Calculated properties

## Sb<sub>4</sub>Ti in Ibam, in the TiBi<sub>4</sub> lattice
HSE06+D3(BJ) results
average DOS within approximately ±0.4 eV of the Fermi level: 0.448 states/eV per atom

## CsN<sub>2</sub>Sb in Fd-3m, at 4 gigapascals
GW (G0W0@HSE06) results
computed E<sub>g</sub> (direct): 2.608 eV

## CuTa4W5 in P4/mmm
EAM (force field) results
remark: without LO-TO splitting
maximum zone-center phonon frequency (no LO-TO splitting): 195 cm^-1

## NpPSe in P4/nmm
HSE06 results
average DOS within approximately ±0.2 eV of the Fermi level: 0.445 states/eV per atom
spin polarisation near the Fermi level: 69.00 %
largest local magnetic moment (spin contribution): 3.227 Bohr magnetons

## Ag<sub>3</sub>PSe<sub>4</sub> in P-43m
HSE06 results
remark: doubtful
computed E<sub>g</sub> (direct): 0.946 eV

## AtTl in Fm-3m
PBEsol+SOC results
second-order elastic constant C<sub>44</sub>: 2.33 GPa
Poisson's ratio from the Hill-averaged bulk and shear moduli: 0.334
v<sub>L</sub> (polycrystal): 1.816 km s⁻¹
transverse sound velocity v<sub>t</sub> of the polycrystalline aggregate: 0.906 km s⁻¹
elastic Debye temperature θ<sub>D</sub>: 87.03 K

## AlC<sub>2</sub>SiZr<sub>4</sub> in P-6m2
WC results
volume: 16.4 Å3/atom

## AuO<sub>2</sub>Sb in R-3m, -3% (0001) biaxial strain, out-of-plane dimension fixed
PBEsol results
strain energy per atom: 22.02 meV/atom
average in-plane normal stress (+ tensile, − compressive): -7.023 GPa